Relaxed structures from a DFT study of a kink in the B step (close-packed, with a triangular microfacet) on the (111) surface of Pt (Fm-3m); unreconstructed, from the vicinal (9 11 5) surface with kinks 6.9 Å apart and terraces 8.0 Å wide

They can include metastable forms, forms that only their symmetry keeps from distorting, and reference structures, such as a clean host or a free molecule. Many lattices were held, and may come from another functional.

A slab (66 Pt atoms), relaxed in PBEsol:
66
Lattice="7.3271 0 0 2.6168 7.8853 0 0 0 28.9" pbc="T T F"
Pt 7.548 3.536 6.229
Pt 4.977 4.364 6.438
Pt 2.369 5.128 6.636
Pt 7.076 6.037 6.83
Pt 4.414 6.876 7.031
Pt 9.142 7.687 7.282
Pt 3.882 0.633 7.508
Pt 1.281 1.521 7.655
Pt 5.957 2.316 7.961
Pt 3.359 3.177 8.245
Pt 8.121 4.096 8.706
Pt 5.502 4.962 8.955
Pt 2.909 5.852 9.182
Pt 7.61 6.739 9.42
Pt 4.981 7.617 9.63
Pt 7.085 0.6 9.882
Pt 4.468 1.457 10.129
Pt 1.86 2.287 10.413
Pt 6.547 3.148 10.706
Pt 3.921 4.021 10.96
Pt 8.644 4.9 11.219
Pt 6.031 5.774 11.467
Pt 3.424 6.66 11.717
Pt 8.133 7.533 11.979
Pt 2.9 0.511 12.232
Pt 7.604 1.375 12.499
Pt 4.975 2.241 12.768
Pt 2.36 3.108 13.034
Pt 7.075 3.975 13.297
Pt 4.46 4.854 13.546
Pt 9.167 5.723 13.79
Pt 6.55 6.591 14.049
Pt 3.927 7.455 14.315
Pt 6.017 0.431 14.585
Pt 3.394 1.295 14.851
Pt 0.777 2.162 15.11
Pt 5.484 3.031 15.354
Pt 2.869 3.91 15.603
Pt 7.583 4.777 15.866
Pt 4.969 5.645 16.132
Pt 2.34 6.51 16.401
Pt 7.044 7.375 16.668
Pt 1.811 0.352 16.921
Pt 6.519 1.225 17.183
Pt 3.913 2.112 17.433
Pt 1.3 2.985 17.681
Pt 6.023 3.864 17.94
Pt 3.396 4.738 18.194
Pt 8.084 5.598 18.487
Pt 5.476 6.429 18.771
Pt 2.859 7.286 19.018
Pt 4.963 0.269 19.27
Pt 2.334 1.147 19.48
Pt 7.035 2.033 19.718
Pt 4.441 2.923 19.945
Pt 1.823 3.789 20.194
Pt 6.585 4.709 20.655
Pt 3.987 5.57 20.939
Pt 8.663 6.365 21.245
Pt 6.061 7.252 21.392
Pt 0.802 0.198 21.618
Pt 5.529 1.009 21.869
Pt 2.868 1.848 22.07
Pt 7.575 2.757 22.264
Pt 4.966 3.521 22.462
Pt 2.396 4.349 22.671

A slab (46 Pt atoms), relaxed in PBEsol:
46
Lattice="7.3271 0 0 2.6168 7.8853 0 0 0 23.7" pbc="T T F"
Pt 8.045 4.327 6.225
Pt 5.478 5.158 6.44
Pt 2.872 5.923 6.635
Pt 7.583 6.826 6.833
Pt 4.918 7.665 7.04
Pt 7.025 0.593 7.279
Pt 4.372 1.415 7.504
Pt 1.769 2.301 7.632
Pt 6.447 3.1 7.938
Pt 3.848 3.964 8.222
Pt 8.616 4.899 8.698
Pt 6 5.759 8.961
Pt 3.406 6.641 9.194
Pt 8.114 7.535 9.438
Pt 2.869 0.515 9.653
Pt 7.59 1.388 9.887
Pt 4.968 2.256 10.102
Pt 2.359 3.082 10.372
Pt 7.049 3.931 10.677
Pt 4.419 4.802 10.952
Pt 9.134 5.686 11.222
Pt 6.524 6.549 11.483
Pt 3.927 7.437 11.725
Pt 6.017 0.448 11.975
Pt 3.42 1.336 12.217
Pt 0.81 2.199 12.478
Pt 5.525 3.083 12.748
Pt 2.895 3.955 13.023
Pt 7.585 4.804 13.328
Pt 4.976 5.629 13.598
Pt 2.353 6.497 13.813
Pt 7.074 7.371 14.047
Pt 1.83 0.35 14.262
Pt 6.538 1.244 14.506
Pt 3.944 2.126 14.739
Pt 1.328 2.986 15.002
Pt 6.095 3.921 15.478
Pt 3.497 4.785 15.762
Pt 8.175 5.584 16.068
Pt 5.572 6.471 16.196
Pt 2.919 7.292 16.421
Pt 5.026 0.221 16.66
Pt 2.36 1.059 16.867
Pt 7.072 1.962 17.065
Pt 4.466 2.728 17.26
Pt 1.899 3.559 17.475
